Computed values

At the r²SCAN+rVV10 level, (3-aminopropyl)triethoxysilane adsorbed on hydroxylated monoclinic ZrO2(-111), with 4.5 bridging OH per nm² (coverage 0.75 per nm², intact) (remark: a bond of the surface opens) shows a shortest bond from adsorbate N to surface Zr of 2.38 Å, a shortest hydrogen bond (O-H···O, from the surface's H to the acceptor) of 1.79 Å, a largest change in N-H bond length on adsorption of 0.022 Å and a largest change in C-O bond length on adsorption of 0.013 Å.